Calculated properties

Within rVV10, C4H11NO2Se (Pmn21) is found to have a conduction-band effective mass of 1.02 m_0. rhombohedral La3Au3AsP2H3 (R3, #146) was studied in r2SCAN, where its elastic stiffness c13 equals 49.92 GPa, its elastic stiffness c33 equals 114.2 GPa, its elastic stiffness c44 equals 51.76 GPa, its Poisson's ratio (Voigt–Reuss–Hill average) equals 0.268, its longitudinal acoustic velocity (polycrystalline average) equals 4.153 km s⁻¹ and its polycrystalline transverse sound velocity equals 2.340 km s⁻¹. Within SCAN, hexagonal Fe2GaC (P63/mmc, #194) (remark: not the ground state) is found to have an electronic density of states near the Fermi level (within about 0.2 eV) of 0.611 states/eV per atom, a spin polarisation near the Fermi level of -53.76 % and a maximum atom-resolved spin moment of 1.629 μB. Within vdW-DF2, orthorhombic La4PdAg3 (Pmm2, #25) (under biaxial strain of -0.75% in the (001) plane) is found to have an electronic density of states near the Fermi level (within about 0.2 eV) of 1.047 states/eV per atom. Within r2SCAN+D3(BJ), monoclinic C6HF5O (Cc, #9) (-2% strain applied along the [100] axis) (remark: doubtful) is found to have an orientationally averaged effective hole mass (harmonic average) of 7.049 m_0. Within optB86b-vdW, KBrCl6 (C2/m) (remark: doubtful) is found to have a conduction-band effective mass of 0.72 m_0. orthorhombic ZnSiBiSb (I212121, #24) was studied in MACE-MPA-0 (machine-learned potential), where its mean atomic volume equals 30 Å³ per atom. tetragonal IrNi5Cu4 (P4/mmm, #123) was studied in PET-OMat-S (machine-learned potential), where its K0 equals 189 GPa. Within r2SCAN, trigonal In3Ga4BSb8 (P3m1, #156) is found to have an enthalpy of formation of 0.0 eV per atom. Within r2SCAN, rhombohedral HfPd4Sn3 (R-3m, #166) is found to have a mean atomic volume of 19 Å³ per atom. Within PBEsol, tetragonal KAgC2 (P42/mmc, #131) is found to have a Voigt–Reuss–Hill shear modulus of 12.99 GPa, an E_Hill of 33.97 GPa, an elastic stiffness c11 of 181.1 GPa, an elastic stiffness c12 of 5.09 GPa and an elastic stiffness c13 of 5.81 GPa. Within SCAN+rVV10, trigonal Li2Ti7Nb6O30 (P3, #143) (remark: doubtful) is found to have an orientationally averaged effective hole mass (harmonic average) of 2.970 m_0. Within r2SCAN+rVV10, tetragonal CdMnSi (P4/nmm, #129) is found to have a calculated band gap of 0.0 eV. Within r2SCAN, tetragonal In5GaTe8 (I-4, #82) (+3% strain applied along the [001] axis) is found to have an a of 10.07 Å, a c-axis length of 9.278 Å, a volumetric mass density of 5.871 g/cm3, a mean nearest-neighbour distance of 2.815 Å, a min. In–1NN distance of 2.838 Å and a longest In bond length in the first coordination shell of 3.294 Å. Within PET-OMat-S (machine-learned potential), tetragonal Ag8Ga (I4/mmm, #139) is found to have a softest optical mode frequency at q = 0 (negative if unstable) of 72.70 cm⁻¹. orthorhombic AgH2OCl (Pmma, #51) was studied in r2SCAN+D4 (remark: doubtful), where its orientationally averaged effective hole mass (harmonic average) equals 1.102 m_0.